## hydroxylated monoclinic ZrO2(-111), with 4.5 bridging OH per nm², carrying the product of Mo(CO)6 → Mo(CO)5* + CO, H2 adsorbed, 1.33 nm² supercell
transition-state theory on r2SCAN+rVV10 results
remark: not checked against measurements
log10(k_des/s⁻¹) for molecular desorption at 150 °C: 12.8